Calculated properties

Formula, Case, Theory, Remark, "Peak single-atom spin from Hirshfeld population analysis, on N, in the +1 charge state [μB]"
"N replacing O, plus added F, near the interface of an amorphous Al₂O₃ layer on amorphous InGaZnO₄", "depth in a-InGaZnO₄ = 0.2 Å, relative to interface 1", DFT-HSE06, one site in one model; its depth differs with its charge, 0.53